Sm₂Ru₅Ga₉(101) slab (I4/mmm, #139); r²SCAN; vacuum work function 4.18 eV
LaMgGeSi (I4₁/amd, #141), Heᵢ; r²SCAN; binding energy of a single interstitial He atom -1.82 eV; effective volume of one added helium atom 8.1 Å³; change in total cell magnetisation on addition of one helium atom 0.00 μ_B
Sc16Cu32Ga15P (Im-3m); r²SCAN; magnetization M 0.00 μ_B/atom
NaInS₂ (Pna2₁, #33); r²SCAN; minimum anti-site pair energy 1.71 eV
GdMg₂Ir (Cmcm, #63); r²SCAN (remark: the magnetic order is undecided); maximum atomic magnetic moment μ_max 7.10 μ_B; μ_0M_s 0.00 T; unsigned degree of spin polarisation at E_F 0.00 %; energy of the lowest non-ferromagnetic order relative to the ferromagnetic state -3 meV per magnetic atom
SrMg₂Bi₂ (P-3m1, #164); HSE; calculated E_gap 1.13 eV
Zr₂CoAs (P2₁/m, #11); r²SCAN; maximum atomic magnetic moment μ_max 1.08 μ_B; μ_0M_s 0.00 T; unsigned degree of spin polarisation at E_F 0.00 %; energy of the lowest non-ferromagnetic order relative to the ferromagnetic state -33 meV per magnetic atom
wolframite-type MnWO₄; HSE; calculated smallest valence-to-conduction band separation at the same k-point 3.26 eV; bandgap calculated with spin–orbit coupling (SOC) 3.15 eV